Simulation summary

At the HISS level, a Fe interstitial in 4H-SiC in P63mc (net spin moment: 0 μB for charge +2, 1 μB for charge +1, metastable defect configuration for charge +1) (remark: a lower electronic state was found; this method missed its lab check) shows an ε(1+/2+) − Ev of 1.39 eV and an Ec − ε(1+/2+) of 2.29 eV.
According to DD-RSH-CAM, a Ru atom occupying a Li lattice site in ferroelectric NbLiO3 in R3c (remark: less sure for a partly filled d or f shell; a charge may not be stable) has an ε(4+/5+) − Ev of 1.21 eV and an Ec − ε(4+/5+) of 5.08 eV.
At the r2SCAN+rVV10+SOC level, Be on B's site in free-standing monolayer h-BN (remark: such values missed their lab check) shows an ε(1-/0) − Ev of 1.07 eV and an ε(0/-1) − E_vac of -4.97 eV.
According to rev-vdW-DF2, the Ga adatom defect in free-standing monolayer GaTe (remark: such values missed their lab check) has an ε(0/1+) − Ev of 1.05 eV, an Ec − ε(0/1+) of 0.41 eV and an ε(+1/0) − E_vac of -4.45 eV.